Computed values

Mn2Co3Si (space group Cmmm) was studied in GGA-PBEsol, where its phonon-limited resistivity at 300 K along the best direction equals 27.08 μΩ cm. Within r2SCAN+DMFT at 600 K with a fixed double counting, YCoGe (space group Pnma) is found to have a resistivity's change with a tenth of the assumed scattering rate of 82 %. Within r²SCAN, the (100) surface of PtGeTe (space group P213) is found to have a work function of 4.81 eV. Within r²SCAN, a (101) slab of tetragonal Gd2ReO5 (space group P4/n) is found to have a surface energy of 1.08 J/m2. rhombohedral B6As (space group R-3m) was studied in r2SCAN+rVV10, where its density equals 3.61 g/cm³, its energy above competing phases equals -178 meV/atom and its cohesive energy equals 6.05 eV/atom. Measurements on B6As (R-3m) find a density of 3.58 g/cm³ (rhombohedral). La2Mn2O3Se2 (space group I4/mmm) was studied in r²SCAN, where its formation energy equals -2.54 eV/atom. Sc2TeO6 (space group P321) was studied in r²SCAN, where its computed band gap equals 3.72 eV. Within HSE06, rhombohedral Sr2Hf7O16 (space group R-3) is found to have a formation energy of -3.57 eV/atom. Within r2SCAN+rVV10, Sc3Sb2S (space group P-3m1) is found to have a volume of 22.4 Å³/atom. Within Meep, on r2SCAN+rVV10, monoclinic NbNi2Te3 (space group P2_1/m) is found to have a wire-grid extinction ratio at 365 nm of 24.0 dB and a wire-grid transmittance at 365 nm of 65 %. Within r²SCAN, BaLaGa3O7 (space group Cmm2) (remark: without LO-TO splitting) is found to have a highest zone-center phonon of 812 cm-1. Within r2SCAN+rVV10, ilmenite-type CuVO3 (space group R-3) is found to have a density of 5.55 g/cm³, an energy above competing phases of -24 meV/atom and a cohesive energy of 5.47 eV/atom. orthorhombic K3SmO3 (space group Imma) was studied in a thermal average over PBEsol's bands (fitted to HSE06's), where its electrons' conductivity mass on HSE06's bands equals 0.581 mₑ. Within Boltzmann transport with scattering in proportion to the density of states (r2SCAN's bands fitted to HSE06's, with spin-orbit coupling), Ga2GeSe (space group I-42d) (temperature: 600, bands: hse06, doping: 20) is found to have a Seebeck coefficient with 10²⁰ electrons per cm³ at 600 K, with scattering in proportion to the density of states of 49 μV/K and a Seebeck coefficient with 10²⁰ holes per cm³ at 600 K, with scattering in proportion to the density of states of 161 μV/K. The (010) surface of La2Ti2O7 (space group Cmc21) was studied in r2SCAN+rVV10, where its ionization potential equals 6.85 eV. Within r²SCAN, cubic Cu6MnTaS8 (space group F-43m) is found to have a magnetic moment of 0.00 μB/atom. InSnTe2 (space group R-3m) was studied in r2SCAN+rVV10, where its bulk modulus equals 48 GPa. orthorhombic BaGa2O3S (space group Imm2) was studied in r²SCAN, where its lattice thermal conductivity in its best direction at 300 K by the Boltzmann equation in r2SCAN equals 2.12 W/(m K). Within MPB, on r2SCAN with the gap of HSE06, double perovskite Sr2YNbO6 is found to have a shortest wavelength at which a waveguide's dispersion is anomalous of 634 nm. jeppeite (K2Ti6O13) was studied in HSE06, on the structure from r2SCANh, where its electronic permittivity in HSE06 equals 4.36. Within r²SCAN, the (411) surface of Cr (space group Im-3m) is found to have a surface energy of 2.75 J/m2. As measured, Cr (Im-3m) has a mean surface energy of 2.3 J/m² (at the melting point). Within r2SCAN+DMFT at 600 K with no U on the anions, paramagnetic, from the conductivity under 0.5 eV, CuNi3O6 (space group P-1) (double counting: following, bands: r2scan, kelvin: 600, wavelength: 5000) is found to have a plasma energy of the conductivity under 0.5 eV by DMFT of 1.69 eV. Within r2SCAN, from the optical spectrum, Lu2CoGa8 (space group P4/mmm) (wavelength: 633, thickness: 10) is found to have a plasma energy of the free electrons of 5.24 eV. Within r²SCAN, cubic Ga8As7P (space group F-43m) is found to have a bulk modulus of 74 GPa.